Simulation summary

crystal & symmetry & functional & plasma frequency [eV] & root mean square (RMS) electron velocity on the Fermi surface [×10⁵ m/s] & product of electrical resistivity ρ and carrier mean free path λ [×10⁻¹⁶ Ω m²] & minimum plasma frequency [eV] & max. plasma freq. [eV] & figure of merit ρλ along the optimal transport axis [×10⁻¹⁶ Ω m²] \\
\hline
Pt$_5$RhMn$_2$ & Pbam & r2SCAN & 5.22 & 4.70 & 9.23 & 5.16 & 5.27 & 9.00 \\